Simulation summary

Crystal	System	Method	Remark	min. E_seg, E(most stable segregation site) − E(most stable site in bulk Rh) [eV]
Sn at the Σ5 (210)[001] symmetric tilt grain boundary in fcc Rh	1.24 solute atoms per nm²	r²SCAN	this method missed its lab check	-0.60